Formula & Symmetry & Case & Method & Energy relative to the unstrained cell [meV/atom] & Mean in-plane stress, positive in tension [GPa] \\
\hline
ordered Sn0.5Ge0.25Si0.25 & C2/m & +4.5% biaxial strain in (100), no Poisson relaxation & DFT (PBE) & 40.15 & 4.484 \\
SiO2 & I-4 & +1.5% biaxial strain in (110), no Poisson relaxation & PET-OMAD-S (machine-learned potential) & 1.270 & 0.855 \\